Simulation summary

wurtzite GaN, (B(Ga) + Mg(Ga)) complex, lowest-energy configuration for each charge state
functional: HSE06
remark: not checked against measurements
change in defect formation energy at -1.5% volumetric strain under hydrostatic deformation, charge state 0: -72 meV
change in defect formation energy at +1.5% volumetric strain under hydrostatic deformation, charge state 0: 61 meV
change in defect formation energy at -2% biaxial strain in the (001) plane for charge state 0: -62 meV
change in defect formation energy at +2% biaxial strain in the (001) plane for charge state 0: -55 meV
ΔE_form (-1% strain, uniaxial stress ∥ [100], q = 0, most stable orientation): -42 meV
ΔE_form (+1% strain, uniaxial stress ∥ [100], q = 0, most stable orientation): -32 meV

cubic Y₂O₃, (Zr(Y) + Zr(Y)) complex, lowest-energy configuration for each charge state
functional: HSE06
remark: not checked against measurements
change in defect formation energy at -1.5% volumetric strain under hydrostatic deformation, charge state 0: -135 meV
change in defect formation energy at +1.5% volumetric strain under hydrostatic deformation, charge state 0: 120 meV
ΔE_f at -2% biaxial strain in the (001) plane, lowest-energy defect orientation, q = 0: -206 meV
ΔE_f at +2% biaxial strain in the (001) plane, lowest-energy defect orientation, q = 0: 129 meV
ΔE_form (-1% strain, uniaxial stress ∥ [110], q = 0, most stable orientation): -66 meV
ΔE_form (+1% strain, uniaxial stress ∥ [110], q = 0, most stable orientation): 6 meV

Si2N2O (Cmc21), C on N's site next to C on N's site, in its lowest form at each charge
functional: HSE06
remark: not checked against measurements
formation energy change ΔE_form at the VBM for defect charge +2 and a -1.5% hydrostatic change in cell volume: 43 meV
formation energy change ΔE_form at the VBM for defect charge +2 and a +1.5% hydrostatic change in cell volume: -74 meV
ΔE_form (-2% biaxial strain, (001) plane, q = +2, E_F at VBM): -352 meV
ΔE_form (+2% biaxial strain, (001) plane, q = +2, E_F at VBM): 68 meV
change in defect formation energy at -1% strain under uniaxial stress along [100], charge state +2, Fermi level at the VBM: 27 meV
change in defect formation energy at +1% strain under uniaxial stress along [100], charge state +2, Fermi level at the VBM: -32 meV

c-Si, (As(Si) + S(Si)) complex, lowest-energy configuration for each charge state
functional: HSE06
change in defect formation energy at -1.5% volumetric strain under hydrostatic deformation, charge state 0: 17 meV
change in defect formation energy at +1.5% volumetric strain under hydrostatic deformation, charge state 0: -22 meV
ΔE_f at -2% biaxial strain in the (001) plane, lowest-energy defect orientation, q = 0: -57 meV
ΔE_form (-1% strain, uniaxial stress ∥ [110], q = 0, most stable orientation): -50 meV
ΔE_form (+1% strain, uniaxial stress ∥ [110], q = 0, most stable orientation): -56 meV

4H-SiC, (Si(C) + Ti(Si)) complex, lowest-energy configuration for each charge state
functional: HSE06
remark: not checked against measurements
change in defect formation energy at -1.5% volumetric strain under hydrostatic deformation, charge state 0: 407 meV
change in defect formation energy at +1.5% volumetric strain under hydrostatic deformation, charge state 0: -398 meV
change in defect formation energy at -2% biaxial strain in the (001) plane for charge state 0: 1285 meV
change in defect formation energy at +2% biaxial strain in the (001) plane for charge state 0: -1232 meV
ΔE_form (-1% strain, uniaxial stress ∥ [100], q = 0, most stable orientation): 246 meV
ΔE_form (+1% strain, uniaxial stress ∥ [100], q = 0, most stable orientation): -252 meV

rock-salt TiN (Fm-3m), Be on Ti's site
functional: PBEsol
remark: not checked against measurements
ΔE^f (hydrostatic, ΔV/V_0 = -1.5%): -95 meV
ΔE^f (hydrostatic, ΔV/V_0 = +1.5%): 80 meV
change in defect formation energy at -2% biaxial strain in the (001) plane: -271 meV
change in defect formation energy at +2% biaxial strain in the (001) plane: 118 meV
change in defect formation energy at -1% strain under uniaxial stress along [100]: -48 meV
change in defect formation energy at +1% strain under uniaxial stress along [100]: 31 meV

zircon-type HfSiO₄, (B(Si) + Y(Hf)) complex, lowest-energy configuration for each charge state
functional: HSE06
remark: the supercell may bias an open shell's anisotropy; not checked against measurements
formation energy change ΔE_form at the VBM for defect charge -1 and a -1.5% hydrostatic change in cell volume: 53 meV
ΔE_form (-2% biaxial strain, (001) plane, q = -1, E_F at VBM): 66 meV
ΔE_form (-1% strain, uniaxial stress ∥ [100], q = -1, E_F at VBM, most stable orientation): 14 meV

zinc-blende GaAs (F-43m), Ga on As's site, in its lowest form at each charge
functional: HSE06
formation energy change ΔE_form at the VBM for defect charge -1 and a -1.5% hydrostatic change in cell volume: 37 meV
formation energy change ΔE_form at the VBM for defect charge -1 and a +1.5% hydrostatic change in cell volume: -40 meV
change in defect formation energy at -2% biaxial strain in the (001) plane, most favorable orientation, charge state -1, Fermi level at the VBM: -99 meV
change in defect formation energy at +2% biaxial strain in the (001) plane, most favorable orientation, charge state -1, Fermi level at the VBM: -262 meV
ΔE_form (-1% strain, uniaxial stress ∥ [110], q = -1, E_F at VBM, most stable orientation): -88 meV
ΔE_form (+1% strain, uniaxial stress ∥ [110], q = -1, E_F at VBM, most stable orientation): -68 meV

diamond-cubic Ge (Fd3̄m), (Bi(Ge) + Hᵢ) complex, lowest-energy configuration for each charge state
functional: HSE06
change in defect formation energy at -1.5% volumetric strain under hydrostatic deformation, charge state 0: 128 meV
change in defect formation energy at +1.5% volumetric strain under hydrostatic deformation, charge state 0: -125 meV
ΔE_f at -2% biaxial strain in the (001) plane, lowest-energy defect orientation, q = 0: 218 meV
ΔE_f at +2% biaxial strain in the (001) plane, lowest-energy defect orientation, q = 0: -222 meV
ΔE_form (-1% strain, uniaxial stress ∥ [110], q = 0, most stable orientation): 43 meV
ΔE_form (+1% strain, uniaxial stress ∥ [110], q = 0, most stable orientation): -65 meV

alpha-Al2O3 (R-3c), Ca on Al's site next to Mg on Al's site, in its lowest form at each charge
functional: HSE06
remark: the supercell may bias an open shell's anisotropy; not checked against measurements
formation energy change ΔE_form at the VBM for defect charge -1 and a -1.5% hydrostatic change in cell volume: 400 meV
formation energy change ΔE_form at the VBM for defect charge -1 and a +1.5% hydrostatic change in cell volume: -397 meV
ΔE_form (-2% biaxial strain, (001) plane, q = -1, E_F at VBM): 880 meV
ΔE_form (+2% biaxial strain, (001) plane, q = -1, E_F at VBM): -1098 meV
ΔE_form (-1% strain, uniaxial stress ∥ [100], q = -1, E_F at VBM, most stable orientation): 120 meV
ΔE_form (+1% strain, uniaxial stress ∥ [100], q = -1, E_F at VBM, most stable orientation): -240 meV

HfZrO4 (Pc), Al on Hf's site next to Ta on Hf's site, an ordered alloy, in its lowest form at each charge
functional: HSE06
remark: the supercell may bias an open shell's anisotropy; not checked against measurements
formation energy change ΔE_form at the VBM for defect charge -1 and a -1.5% hydrostatic change in cell volume: -82 meV
formation energy change ΔE_form at the VBM for defect charge -1 and a +1.5% hydrostatic change in cell volume: 68 meV
ΔE_form (+2% biaxial strain, (001) plane, q = -1, E_F at VBM): 9 meV
change in defect formation energy at -1% strain under uniaxial stress along [100], charge state -1, Fermi level at the VBM: -23 meV
change in defect formation energy at +1% strain under uniaxial stress along [100], charge state -1, Fermi level at the VBM: 2 meV

wurtzite ZnO (P63mc), Ag on Zn's site next to In on Zn's site, in its lowest form at each charge
functional: HSE06
remark: not checked against measurements
change in defect formation energy at -1.5% volumetric strain under hydrostatic deformation, charge state 0: 204 meV
change in defect formation energy at +1.5% volumetric strain under hydrostatic deformation, charge state 0: -199 meV
change in defect formation energy at -2% biaxial strain in the (001) plane for charge state 0: 292 meV
change in defect formation energy at +2% biaxial strain in the (001) plane for charge state 0: -339 meV
ΔE_form (-1% strain, uniaxial stress ∥ [100], q = 0, most stable orientation): 42 meV
ΔE_form (+1% strain, uniaxial stress ∥ [100], q = 0, most stable orientation): -49 meV